DFT results

| formula | space group | case | functional | remark | result |
|---|---|---|---|---|---|
| In₂YLuO₆ | P3m1 | under 9 GPa pressure | DFT (PBEsol) | doubtful | hole effective mass (harmonic mean over directions) 0.903 mₑ |
| Ti₂Si₃C₅ | P3m1 | - | DFT (r2SCAN) | doubtful | hole effective mass (harmonic mean over directions) 1.948 mₑ |
| ZrPbO₂Se | P4mm | under biaxial strain of +2% in the (100) plane | DFT (PBE) | - | hole effective mass (harmonic mean over directions) 0.631 mₑ; elastic strain energy 6.660 meV per atom; average in-plane normal stress (+ tensile, − compressive) 2.677 GPa |
| m-ZrO₂ | - | - | DFT (PBE) | doubtful | hole effective mass (harmonic mean over directions) 2.507 mₑ |